[LDA] ordered GaP0.5As0.5 (Pm), -1.2% biaxial strain in the (010) plane: unit-cell parameter a = 6.656 Å, b = 3.919 Å, c-axis lattice parameter = 9.416 Å, volumetric mass density = 4.976 g/cm^3, mean nearest-neighbour (NN) spacing = 2.346 Å, shortest P nearest-neighbour distance = 2.319 Å
[PBE] GeSi2O6 (C2), +1.2% uniaxial strain along [100]: unit-cell parameter a = 8.916 Å, b = 4.997 Å, c-axis lattice parameter = 5.561 Å, volumetric mass density = 3.014 g/cm^3, mean nearest-neighbour (NN) spacing = 1.645 Å, shortest Si nearest-neighbour distance = 1.627 Å
[PBE] CuRh2 (I4/mcm): unit-cell parameter a = 6.030 Å, c-axis lattice parameter = 4.582 Å, volumetric mass density = 10.74 g/cm^3, mean nearest-neighbour (NN) spacing = 2.451 Å, shortest Cu nearest-neighbour distance = 2.291 Å, distance from Cu to its farthest first-shell neighbor = 2.571 Å
[PBEsol] Ta2AgLiO6 (R3), -1.5% biaxial strain in the (0001) plane: unit-cell parameter a = 5.264 Å, c-axis lattice parameter = 14.03 Å, volumetric mass density = 8.476 g/cm^3, mean nearest-neighbour (NN) spacing = 1.986 Å, shortest Ta nearest-neighbour distance = 1.937 Å, distance from Ta to its farthest first-shell neighbor = 2.044 Å